Computed values

Calculations on an O atom (bonded to 2 In and 2 Zn; 3.93 Å from the defect) at interstitial H (charge +1; as a hydroxyl; nearest metals Ga at 2.4 Å, Zn at 2.5 Å, Ga at 3.2 Å, In at 3.3 Å and In at 3.6 Å) in amorphous In-Ga-Zn oxide (In:Ga:Zn = 1:1:2) with DFT-r2SCAN (remark: such values missed their lab check; a learned potential made the glass) yield a quadrupole coupling C_Q of ¹⁷O of 3.24 MHz and a field-gradient asymmetry η of 0.73.

Calculations on an O atom (bonded to 1 In, 1 Ga and 1 Zn; to 1 In, 1 Ga and 2 Zn without the defect; 2.53 Å from the defect) at an O vacancy holding two H (charge 0; as two H on metals; the missing O was bonded to 1 In, 1 Ga and 1 Zn; nearest metals Zn at 2.1 Å, In at 2.1 Å, Zn at 2.7 Å, Ga at 3.0 Å and Ga at 3.1 Å) in InGaZnO₄ (amorphous, quench rate = 3 K/ps) with DFT-r2SCAN (remark: such values missed their lab check; a learned potential made the glass) yield a quadrupole coupling C_Q of ¹⁷O of 4.46 MHz and a field-gradient asymmetry η of 0.79.